First-principles data

According to r2SCAN+rVV10 on rev-vdW-DF2 geometries, an ordered monolayer of the carboxylic acid C9H18O2 (R-COOH → RCOO* + ½ H2, R = octyl) on unmodified TiN (100) surface (4.48 molecules/nm², 2 per cell) (remark: this kind of calculation missed its lab check; such changes were mostly too negative) has a ΔWF upon coating of 0.21 eV. According to HSE06 ΔSCF on r2SCAN+rVV10 geometries, a surface Si atom (bonded to 3 O, and to F of the adsorbate; 1.4 Å below the adsorbate-free surface's top heavy atom) beside reacted F2 (split into F (on Si) and FHO (with OH from the slab, with no bond to the surface)) on α-cristobalite SiO2(101) with 4.9 single silanols per nm² (coverage 0.61 per nm²) (remark: its lab check passed, but had no case like this; other products may be lower) has an EB(Si 2p3/2) (adsorbate-free surface E_vac = 0, calibrated to one experimental line) of 109.13 eV and a Si 2p3/2 binding energy shift relative to the substrate peak of 0.44 eV.